Simulation summary

| compound | space group | case | theory | remark | EA [eV] |
|---|---|---|---|---|---|
| ZnPS3 | - | neutral vacant S site (VS) (site 2 of 3) in a sheet, calculated in a cell of 30 atoms | DFT-HSE06 | doubtful | 3.44 |
| K2CuNbS4 | No. 70 | (100)-oriented surface, 5.5 Å thick film | DFT-r2SCAN | - | 3.46 |